Calculated properties

Q: What does r²SCAN give for chalcopyrite MgGeAs2?
A: The stiffness coefficient c11 is 92.2 GPa, the stiffness coefficient c12 is 43.4 GPa, the stiffness coefficient c13 is 48.3 GPa, the stiffness coefficient c33 is 73.8 GPa, the stiffness coefficient c44 is 42.0 GPa and the stiffness coefficient c66 is 34.6 GPa.

Task: estimate the r²SCAN result for Ba1 In6 Pd6 [Immm].
Answer: calculated energy band gap 0.0 eV

Q: What does r²SCAN give for Ag1 Cl6 Hg1 Rh1 [P-31c]?
A: The average Bader volume of Ag is 20.0 Å^3, the average Bader volume of Hg is 20.4 Å^3, the average Bader volume of Rh is 13.2 Å^3 and the average Bader volume of Cl is 26.2 Å^3.

Task: estimate the HSE06 result for Na2PaPuTe4 [P2/m].
Answer: calculated energy band gap 0.0 eV

Q: What does r2SCAN+U give for Cd2MnNbO6 [C2/m]?
A: The ΔHf is -2.1 eV atom⁻¹.

Q: What does r²SCAN give for Sr6RhPt [P-31c]?
A: The electronic density of states at the Fermi level N(EF) is 0.59 per eV per atom.

Q: What does r²SCAN give for B4 Pt1 Rh4 Sr2 [Fmmm]?
A: The calculated energy band gap is 0.0 eV.

Q: What does r2SCAN+rVV10 give for K1 Mg1 Se3 Y1 [Cmcm]?
A: The hull distance is 67 meV atom⁻¹, the energy of cohesion is 4.33 eV atom⁻¹ and the mass per unit volume is 3.84 g/cc.

Task: estimate the r2SCAN+rVV10 result for KAgCmTe3 [Cmcm].
Answer: formation energy per atom including spin-orbit coupling -1.014 eV atom⁻¹ and DOS at the Fermi level (SOC included) 0.51 per eV per atom

Q: What does r²SCAN give for Ba3 Ge4 Pt4 [Immm]?
A: The maximum ρλ over the transport axes is 49.6 ×10⁻¹⁶ Ω m².

Task: estimate the r²SCAN result for Ca1 Cu6 Ga2 [P4/mmm].
Answer: unscreened Drude plasma energy 6.26 eV, smallest principal value of unscreened ħω_p 5.45 eV, lowest plasmon energy 12.86 eV, −ε1/ε2 at 633 nm 1.2, percentage of solar radiation absorbed by an opaque slab 24 % and T_lum (film thickness 10 nm) 34 %

Task: estimate the r²SCAN result for Zr12AlSn3 [P4/mmm].
Answer: modulus of rigidity 43.7 GPa, Young's modulus E 115 GPa, Poisson's ratio σ 0.32, mass per unit volume 6.98 g/cc, incompressibility K 104 GPa and AU 2.9